Computed values

Q: What does r2SCAN+rVV10 give for the band of the bend of OH bonded to Si (mixed with the rock of CH3 bonded to N; the higher in wavenumber of 2 such; one mode per cell) at the reacting site after the step O-HfCl3* + MeNH2 → O-HfCl2(NHMe)* + HCl (earlier: HfCl4 binds at O-H and loses Cl as HCl) on α-cristobalite SiO2(101) with 4.9 single silanols per nm² (1.6 nm² cell) (remark: such values missed their lab check in r2SCAN+rVV10; the product may have lower forms)?
A: The harmonic wavenumber is 1145 cm-1.